Computed values

crystal; space group; method; calculated band gap [eV]; measured
Ba3Sn2O7; I4/mmm; HSE06; 3.54; -
TiV4B4P3; Amm2; r2SCAN+rVV10; 0.00; -
SrBeF4 (strontium tetrafluoroberyllate); P21/c; DD-r2SCANH with spin-orbit coupling; 13.84; -
SiO2; Pna21; r2SCAN; 6.46; SiO2 (amorphous, fused silica): band gap 9.0 eV (298 K)